First-principles data

| crystal | symmetry | case | theory | remark | substitution energy [eV] |
|---|---|---|---|---|---|
| Co2CaSiGe | I4mm | Sn dopant on a Si site, sublattice concentration 1/5 | PBEsol | - | 1.45 |
| Al4Cu3Co | P4/mmm | Si dopant on an Al site (next to 6 Al and 8 Cu), sublattice concentration 1/16 | SOGGA | doubtful: it includes the strain energy of another functional's geometry | 0.69 |
| A15 AuNb3 | - | Li dopant on a Nb site, sublattice concentration 1/24 | PET-MAD-S 1.6 (machine-learned potential) | - | 0.21 |
| Pt3Se4 | I41/amd | Ni substituting for Pt (6-fold site), 1 in 12 | r2SCAN | doubtful: it includes the strain energy of another functional's geometry | 0.07 |
| Pd4ScBa2Sb3 | C222 | Rb dopant on a Ba site, sublattice concentration 1/6 | PBEsol | - | 1.90 |
| GaI2 | C2/m | Zn dopant on a Ga site, sublattice concentration 1/8 | SevenNet-0 (machine-learned potential) | doubtful: it includes the strain energy of another functional's geometry | 0.16 |
| NbHf5N6 | R32 | vanadium dopant on a Hf site (site 2 of 2), sublattice concentration 1/20 | HSE06 | doubtful: it includes the strain energy of another functional's geometry | 2.04 |
| GaZnAu2La | I-4m2 | Ni dopant on an Au site, sublattice concentration 1/10 | HSE06 | doubtful: it includes the strain energy of another functional's geometry | 0.53 |
| monoclinic Y2O3 | C2/m | Sr substituting for Y (site 2 of 3), 1 in 12 | PBEsol | - | 4.36 |
| Pt2La2Ge3 | P21/m | Ca dopant on a La site (9-fold site), sublattice concentration 1/8 | r²SCAN+SOC | doubtful: it includes the strain energy of another functional's geometry | 0.92 |
| AlGa2In3As6 | P1 | Si dopant on an As site (site 1 of 3), sublattice concentration 1/18 | r²SCAN+D4+SOC | doubtful: it includes the strain energy of another functional's geometry | 1.66 |
| SbTe | P-3m1 | As substituting for Sb (site 1 of 3), 1 in 24 | r²SCAN+rVV10 | - | 0.43 |